Simulation summary

Ti2RuPd in Fm-3m was studied in r2SCAN+rVV10, where its heat of formation equals -0.59 eV/atom.
Ca$_{2}$SbBr in Fm$\bar{3}$m was studied in PBEsol, where its heat of formation equals -1.28 eV/atom.
Within r2SCAN, Sr$_{2}$MnNbO$_{6}$ in I4/m is found to have a heat of formation of -2.97 eV/atom.
Within r2SCAN, Gd$_{2}$Pt$_{8}$P in Amm2 is found to have a heat of formation of -0.95 eV/atom.
ErPtIn in P$\bar{6}$2m was studied in r2SCAN, where its heat of formation equals -1.14 eV/atom.
half-Heusler ThRhSb was studied in r2SCAN+D4, where its heat of formation equals -1.17 eV/atom.
Within r2SCAN, KSiBO4 in P-6 is found to have a heat of formation of -2.70 eV/atom.
PbLu3V4O16 in I-42m was studied in r2SCAN, where its heat of formation equals -2.91 eV/atom.
Measurements on YI3 (R-3) find a formation enthalpy of -147.4 kcal/mol, or -1.598 eV/atom (298 K). Within r2SCAN+D4, YI3 in R-3 is found to have a heat of formation of -1.64 eV/atom.
Pb$_{6}$BeI$_{14}$ in R3 (NSP calculation) was studied in rev-vdW-DF2, where its heat of formation equals -0.58 eV/atom.
Within r2SCAN, TaWSi$_{4}$ in P6$_{2}$22 is found to have a heat of formation of -0.35 eV/atom.
Li3Pd8Pb5 in Pm-3m was studied in r2SCAN+rVV10, where its heat of formation equals -0.33 eV/atom.
Experiment gives PbI2 (CdI2 type, P-3m1) a formation enthalpy of -41.85 kcal/mol (298 K). Within HSE06+D3, 12R-PbI$_{2}$ is found to have a heat of formation of -0.67 eV/atom.
HfCl in R$\bar{3}$m was studied in r2SCAN+rVV10, where its heat of formation equals -1.53 eV/atom.
Within r2SCAN, MgB2H2F6 in R-3 is found to have a heat of formation of -2.53 eV/atom.
Within r2SCAN+rVV10, LaPdBi in P6$_{3}$/mmc is found to have a heat of formation of -1.03 eV/atom.